bilayer of WSSe (S-W-Se from the bottom) on MoSSe (S-Mo-Se from the bottom) in AbA CbC stacking, site order bottom to top, uppercase = anion, coherently strained layers
functional: rev-vdW-DF2
remark: not checked against measurements; sensitive to the choice of valence shells
energy relative to AbA BaB stacking: 20.90 meV per unit cell
interlayer distance between facing atomic planes: 3.196 Å